Simulation summary

| compound | symmetry | system | theory | result |
|---|---|---|---|---|
| orthorhombic TiIrSi | Pnma, #62 | - | DFT-r2SCAN | unit-cell parameter a 6.259 angstrom; length of lattice vector b 3.850 angstrom; lattice parameter c 7.199 angstrom |
| monoclinic Mg₃S₂Te | Cm, #8 | - | DFT-PBEsol | calculated E_g 2.01 eV |
| orthorhombic SnGe₅ | Pmm2, #25 | Sb_Ge (site 4 of 7), substituted fraction x = 1/20 | DFT-r2SCAN | density of states N(E) averaged over approximately E_F ± 0.4 eV 0.192 states/eV per atom |
| stannite Cu2HgSnSe4 | I-42m | Pb substituting for Cu, 1 in 8 | DFT-HSE06 | calculated energy of the lowest unoccupied state relative to the highest occupied state 0.000 eV |
| tetragonal V₄W₃ | I4/mmm, #139 | (101) face, 9.1 Å thick layer | DFT-r2SCAN | vacuum work function 3.98 eV |
| Ca2Pd2Au3 | C2/m | (001) surface, 12.8 Å film | DFT-r2SCAN | specific surface energy 1.14 J m-2 |
| RbK2Cu3As2 | R-3m | - | TASK | calculated max. energy gap near E_F 1.678 eV; calculated energy of the lowest unoccupied state relative to the highest occupied state 1.678 eV |
| Co3Ni8 | C2/m | (100) surface, 11.3 Å film | LDA (VWN) | magnetization M 0.94 μB/atom |
| tetragonal Cd₃Zn₂S₃Te₂ | I4̄m2, #119 | (100) face, 6.3 Å thick layer | DFT-HSE06 | ionization potential 5.63 eV |
| tetragonal MoRu₂Si | P4/mmm, #123 | (110) face, 6.0 Å thick layer | DFT-PBEsol | vacuum work function 4.77 eV |
| cubic AgBC₄N₄ | P4̄3m, #215 | Cl_C, x_Cl = 6.25% | DFT-PBEsol | cell spin magnetic moment 1 μB; max. atomic spin moment m_s 0.792 μB |
| orthorhombic Mn₃Ru₂CoAs₃ | Amm2, #38 | - | DFT-PBEsol | mean atomic volume 13.6 Å^3/atom |
| FeGe2 | I4/mcm | Re substituting for Ge, 1 in 16 | optB86b-vdW | density of states N(E) averaged over approximately E_F ± 0.4 eV 0.636 states/eV per atom; near-E_F spin polarization -20.49 %; cell spin magnetic moment 10.13 μB; max. atomic spin moment m_s 1.381 μB |
| Zr2CoGa3 | - | (10-10) film, about 9 Å thick (on the ordered crystal's own axes) | DFT (LDA) | vacuum work function 3.96 eV |
| orthorhombic LaGaO₃ | - | Se_Ga, substituted fraction x = 1/8 | DFT-PBEsol | cell spin magnetic moment 1 μB; max. atomic spin moment m_s 0.292 μB |
| hexagonal Zr₅CdPb₃ | P6₃/mcm, #193 | - | LAK | calculated E_g 0.00 eV |